Formula & Space group & Case & Method & Remark & ²⁵Mg isotropic hyperfine coupling constant [MHz] & Anisotropic ²⁵Mg hyperfine coupling constant b (A∥ = a + 2b) [MHz] \\
\hline
monoclinic gallium sesquioxide & - & substitutional magnesium on the gallium site, charge +1, spin 1, on the Ga site with 6 O at a mean 2.00 Å, about C1 symmetry, nucleus: Mg with 6 O at 1.99 to 2.15 Å, part of the defect, 2.15 Å from the atom with the most spin & r2SCAN on HSE06 geometries & the isotropic part lacks core polarization & 1.60 & 0.08 \\
α-aluminum(III) oxide & R$\bar{3}$c, No. 167 & complex of substitutional magnesium on the aluminum site and a hydrogen interstitial, charge +2, spin 1, about C1 symmetry, nucleus: Mg with 6 O at 1.89 to 2.18 Å, part of the defect, 3.32 Å from the atom with the most spin & DD-PBE0 on HSE06 geometries & the isotropic part lacks core polarization & 0.07 & -0.08 \\
monoclinic indium gallium zinc oxide (InGaZnO$_4$) & P2/m, No. 10 & complex of substitutional magnesium on the zinc site and the oxygen self-interstitial, Ga and Zn ordered in rows, charge +1, spin 1/2, about Cs symmetry, nucleus: Mg with 6 O at 1.97 to 2.13 Å, part of the defect, 2.12 Å from the atom with the most spin & HSE & the isotropic part lacks core polarization & 2.38 & -0.25 \\
low quartz (silicon(IV) oxide) & - & complex of substitutional magnesium on the silicon site and an oxygen-site vacancy, charge -1, spin 1/2, about C1 symmetry, nucleus: Mg with 3 O at 1.82 to 1.85 Å, part of the defect, 3.22 Å from the atom with the most spin & PBEsol on HSE06 geometries & the isotropic part lacks core polarization & -3.90 & -0.76 \\
periclase (magnesium monoxide) & - & oxygen divacancy, charge +1, spin 1/2, about D2h symmetry, nucleus: Mg with 4 O at 2.05 to 2.11 Å, 3.03 Å from the atom with the most spin, mean of 2 alike & PBEsol on HSE06 geometries & the isotropic part lacks core polarization & 8.04 & -1.28 \\
hexagonal gallium mononitride & - & substitutional magnesium on the gallium site, charge 0, spin 1/2, about C1 symmetry, nucleus: Mg with 4 N at 2.03 to 2.05 Å, part of the defect, 2.05 Å from the atom with the most spin & r2SCAN on HSE06 geometries & may not be the lowest state of this charge; the cell is far too small for this state; the isotropic part lacks core polarization & 1.30 & -0.15 \\
bixbyite diindium trioxide & Ia$\bar{3}$, No. 206 & complex of substitutional magnesium on the indium site and an indium-site vacancy, charge -1, spin 1/2, on the In site with 6 O at a mean 2.18 Å and the In site with 6 O at a mean 2.19 Å, about C1 symmetry, nucleus: Mg with 5 O at 2.05 to 2.15 Å, part of the defect, 2.52 Å from the atom with the most spin & DD-PBE0 on HSE06 geometries & the isotropic part lacks core polarization & 0.45 & -0.20 \\
beta-trisilicon tetranitride & - & complex of substitutional magnesium on the silicon site and a hydrogen interstitial, charge 0, spin 1/2, about Cs symmetry, nucleus: Mg with 4 N at 1.92 to 2.07 Å and 1 H at 2.12 Å, part of the defect, 1.94 Å from the atom with the most spin & HSE & the isotropic part lacks core polarization & 3.53 & -0.15 \\
rutile tin(IV) oxide & - & substitutional magnesium on the tin site, charge 0, spin 1, about C2v symmetry, nucleus: Mg with 6 O at 2.01 to 2.22 Å, part of the defect, 2.22 Å from the atom with the most spin & PBEsol on HSE06 geometries & not a gapped ground state in this method; the isotropic part lacks core polarization & 1.40 & 0.06 \\
anatase (titanium(IV) oxide) & - & substitutional magnesium on the titanium site, charge -1, spin 1/2, about C2v symmetry, nucleus: Mg with 6 O at 2.01 to 2.18 Å, part of the defect, 2.18 Å from the atom with the most spin & DD-PBE0 on HSE06 geometries & this charge is never the stable one; the isotropic part lacks core polarization & 1.45 & -0.26 \\
4H-carborundum & P6$_3$mc, No. 186 & complex of substitutional magnesium on the silicon site and a carbon-site vacancy, 4H polytype, charge +1, spin 1/2, on the hexagonal site of Si and the quasi-cubic site of C, about C1 symmetry, nucleus: Mg with 3 C at 2.08 to 2.21 Å, part of the defect, 2.21 Å from the atom with the most spin & HSE & the isotropic part lacks core polarization & 8.92 & -3.42 \\
monoclinic hafnium(IV) oxide & P2$_1$/c, No. 14 & complex of substitutional magnesium on the hafnium site and an oxygen-site vacancy, charge +1, spin 1/2, on the O site with 3 Hf at a mean 2.08 Å, about C1 symmetry, nucleus: Mg with 6 O at 2.07 to 2.18 Å, part of the defect, 2.18 Å from the atom with the most spin & PBEsol on HSE06 geometries & this charge is never the stable one; the isotropic part lacks core polarization & 2.22 & -0.24 \\
wurtzite aluminium nitride & - & substitutional magnesium on the aluminum site, charge 0, spin 1/2, about C3v symmetry, nucleus: Mg with 4 N at 1.99 to 2.25 Å, part of the defect, 2.25 Å from the atom with the most spin & HSE & the isotropic part lacks core polarization & 9.17 & -1.75 \\